Crystal	System	Theory	Remark	Result
wurtzite AlN co-doped with Li (16.7% of cation sites) and Ta (16.7% of cation sites)	no applied stress, one SQS realization with cell contents Al32Li8Ta8N48, uniformly poled (one domain)	LDA	not checked against measurements; functionals disagree widely	piezoelectric constant e33 4.20 C m⁻²
wurtzite AlN co-doped with Mg (25% of cation sites) and Sn (25% of cation sites)	no applied stress, one SQS realization with cell contents Al24Mg12Sn12N48, uniformly poled (one domain)	r2SCAN	not checked against measurements	piezoelectric constant e33 1.53 C m⁻²; piezoelectric constant e31 -0.60 C m⁻²; piezoelectric constant e15 -0.37 C m⁻²; effective piezoelectric stress coefficient e31,f of a clamped film -1.11 C m⁻²
Pca2₁ HfO2 with Al on 6.25% and Nb on 6.25% of the cation sites	biaxially strained (-2%) (001) film, one Hf28Al2Nb2O64 special quasi-random supercell, monodomain state, direction 1 the long axis and direction 3 the polar axis, with P measured from fluorite	LDA	not checked against measurements	piezoelectric constant e33 -0.97 C m⁻²; piezoelectric constant e31 -1.10 C m⁻²; piezoelectric constant e32 -1.53 C m⁻²; piezoelectric constant e15 -0.19 C m⁻²; piezoelectric constant e24 0.70 C m⁻²
wurtzite AlN co-doped with Be (16.7% of cation sites) and Ge (16.7% of cation sites)	no applied stress, one SQS realization with cell contents Al32Be8Ge8N48, uniformly poled (one domain)	r2SCAN+rVV10	not checked against measurements	piezoelectric constant e33 1.16 C m⁻²; piezoelectric constant e31 -0.43 C m⁻²; piezoelectric constant e15 -0.23 C m⁻²; effective piezoelectric stress coefficient e31,f of a clamped film -0.73 C m⁻²